First-principles data

transition-state theory on HSE06-D3(BJ)//r2SCAN+rVV10 predicts that the reaction O-H* + HfCpCl3 → O-HfCl3* + CpH (HfCpCl3 = trichloro(cyclopentadienyl)hafnium) at a full inhibitor layer of aniline (bound by aniline + OH* → C6H6N* + H2O; 4.2 per nm²), less one molecule per cell, on non-crystalline HfO2 with 6.7 surface OH groups per square nanometer (surface cell area 1.19 nm², p = 10 Pa) (remark: not checked against measurements; one patch of a glass that a learned potential made; with estimated vibrations) has a common logarithm of the forward reaction rate coefficient (per second, from the adsorbed state) at 250 °C of -1.4.

transition-state theory on rev-vdW-DF2//r2SCAN+rVV10 gives the reaction Ru(EtCp)2 → Ru(EtCp)* + EtCp* (Ru(EtCp)2 = bis(ethylcyclopentadienyl)ruthenium) at a full inhibitor layer of butanoic acid (bound by nPrCOOH → C4H7O2* + ½ H2; 6.1 per nm²), less one molecule per cell, on clean copper (111) surface (surface cell area 1.48 nm², p = 10 Pa) (remark: not checked against measurements; a surface atom is drawn up, over an unknown barrier; from a constrained structure, not a true saddle; the inhibitors move aside, over an unknown barrier; with estimated vibrations) a common logarithm of the forward reaction rate coefficient (per second, from the adsorbed state) at 250 °C of -29.6.